We ran r2SCAN+rVV10 on a B atom (bonded to 4 H and B; 1.5 Å above the adsorbate-free surface's top heavy atom) of intact adsorbed B2H6 on pristine monoclinic HfO2(001) (coverage 0.95 per nm²) (remark: the surface is metastable, as it has a lower form; at best metastable, as a reacted form is lower; a bond of the surface opens) and found that its shortest bond length B-H is 1.18 Å, its longest bond length B-H is 1.31 Å and its bond length B-B is 1.70 Å.